Formula  Theory  Remark  Result
Ni$_{3}$B/diamond (001) Schottky contact  r2SCAN with HSE06 band edges  this method failed its lab check  electron barrier 4.35 eV; hole barrier 0.95 eV
HfGe$_{2}$/CdTe (110) Schottky contact  r2SCAN with HSE06 band edges  this method failed a lab check: a barrier's change between two contacts on one III–V crystal; this method failed a lab check: a barrier's change between two nitrides or other such compounds on Si or Ge  electron barrier 0.30 eV; hole barrier 0.95 eV
interface between Co (0001) and Sr$_{2}$TiO$_{4}$ (001)  r2SCAN+rVV10 with HSE06 band edges  -  electron barrier 0.38 eV
rhombohedral HgIn (01-12)/orthorhombic OsP$_{2}$ (010) contact  r2SCAN+rVV10 with HSE06 band edges  this method failed a lab check: a barrier's change between two metals on one substrate  electron barrier 0.12 eV; hole barrier 1.26 eV
hexagonal Ti$_{2}$AlN (0001)/cubic LaAlO$_{3}$ (110) contact  r2SCAN+rVV10 with HSE06 band edges  this method failed a lab check: a barrier's change between two metals on one substrate  electron barrier 0.46 eV; hole barrier 4.41 eV
MoNi$_{4}$/diamond (111) Schottky contact  r2SCAN with HSE06 band edges  this method failed its lab check  electron barrier 4.41 eV; hole barrier 0.89 eV
Nb3Ge on AlSb(001)  r2SCAN with HSE06 band edges  this method failed its lab check  electron barrier 1.05 eV; hole barrier 0.52 eV
GdSi/GaAs (001) Schottky contact  r2SCAN with HSE06 band edges  this method failed a lab check: a barrier's change between two contacts on one III–V crystal; this method failed a lab check: a barrier's change between two nitrides or other such compounds on Si or Ge; 4f levels left out  electron barrier 0.46 eV; hole barrier 0.77 eV
tetragonal In (110)/trigonal La$_{2}$O$_{2}$Se (01-11) contact  r2SCAN+rVV10 with HSE06 band edges  this method failed a lab check: a barrier's change between two metals on one substrate  electron barrier 1.40 eV; hole barrier 1.86 eV
Mo$_{2}$S$_{3}$/Si (110) Schottky contact  r2SCAN with HSE06 band edges  this method failed its lab check  electron barrier -0.01 eV; hole barrier 1.13 eV
LaPd$_{5}$/AlGaN$_{2}$ (10-10) Schottky contact  r2SCAN with HSE06 band edges  this method failed its lab check  electron barrier 2.16 eV; hole barrier 2.03 eV
WSi$_{2}$/Si (001) Schottky contact, with segregated Au  r2SCAN with HSE06 band edges  this method failed its lab check  electron barrier 0.84 eV; hole barrier 0.28 eV
I4/mmm TiAl3(112) on Cm ScAl3N4(010) [wurtzite (11-20)]  r2SCAN+rVV10 with HSE06 band edges  this method failed a lab check: a barrier's change between two metals on one substrate  electron barrier 1.79 eV; hole barrier 3.25 eV
V$_{3}$Pt/diamond (001) Schottky contact  r2SCAN with HSE06 band edges  this method failed its lab check  electron barrier 3.95 eV; hole barrier 1.34 eV
Pt2Si on Si(001), with segregated Sr  r2SCAN with HSE06 band edges  this method failed its lab check  electron barrier 0.45 eV; hole barrier 0.67 eV
hexagonal Ti$_{2}$GaN (10-10)/tetragonal ZrSiO$_{4}$ (100) contact  r2SCAN+rVV10 with HSE06 band edges  this method failed a lab check: a barrier's change between two metals on one substrate  electron barrier 1.35 eV; hole barrier 5.14 eV